Calculations on TeOF2 (space group Pca21) with r²SCAN+rVV10 yield an electron mass (along c) of 0.47 m_e, an electron mass (along a) of 0.54 m_e and an electron mass (along b) of 3.6 m_e.
Calculations on Sc3Mn2RhSi3 (space group Amm2) with r2SCAN yield a bulk modulus of 112 GPa.
With r²SCAN+U, we obtain for Li2CuCoF6 (space group P21/c) a nearest neighbours (Cu–F) of 1.89 Å, a nearest neighbours (Li–F) of 1.89 Å and a nearest neighbours (Co–F) of 2.02 Å.
With r2SCAN, we obtain for Ba2OsO5 (space group Pnma) a sizes of spin moments (with spin-orbit coupling, Os) of 0.65 μB.
With HSE06, we obtain for CsK2In3Br6 (space group C2/m) a calculated band gap of 3.11 eV.
With r2SCAN, we obtain for MoNi2Si3 (space group Pmc21) an interband ε2 (3 eV) of 16 and an interband ε2 (5 eV) of 14.
With r2SCAN, we obtain for MgNiCu (space group Imma) a mean Bader charge (Mg) of 1.58 e, a mean Bader charge (Ni) of -0.90 e and a mean Bader charge (Cu) of -0.67 e.
With r2SCAN, we obtain for TiCuGe2 (space group P4/nmm) a wavelength (dip in reflectance) of 440 nm and a reflectance (dip in reflectance) of 51 %.
With r2SCAN, we obtain for TaFeSi (space group Pnma) a volume of 13.6 Å³ per atom.
With r²SCAN+rVV10, we obtain for C6H15AgF6N3P (space group P-1) an electrons per atom (filled shells, Ag 4d) of 9.9, a band centre from the valence band top (filled shells, Ag 4d) of -2.07 eV, an electrons per atom (filled shells, C 2p) of 2.9, a band centre from the valence band top (filled shells, C 2p) of -5.50 eV, an electrons per atom (filled shells, P 3p) of 0.8 and a band centre from the valence band top (filled shells, P 3p) of -9.35 eV.
Calculations on La2PdAuZn4 (space group Amm2) with r2SCAN yield a reflectance (450 nm) of 52 %, a reflectance (550 nm) of 58 %, a reflectance (633 nm) of 55 % and a reflectance (650 nm) of 56 %.
With r2SCAN, we obtain for cesium tetrafluoroarsenite (space group P21) a bulk over shear modulus of 2.57, a longitudinal sound speed of 2.44 km/s, a transverse sound speed of 1.23 km/s, a mean sound speed of 1.38 km/s, a Debye temperature of 149 K and a minimum lattice thermal conductivity of 0.36 W/(m K).